Computed values

gaseous GaMe3(thf)⁺, doublet, cation of: trimethyl(tetrahydrofuran)gallium by ωB97X-D3(BJ) => Ga Hirshfeld charge 0.54 e, least positive Hirshfeld charge on one methyl ligand -0.07 e, q$_{max}$ (Hirshfeld, single CH3 ligand) 0.21 e, Hirshfeld fragment charge, THF 0.39 e, Hirshfeld spin on Ga 0.12, lowest Hirshfeld ligand spin population ρ$_{s}$(CH3) 0.05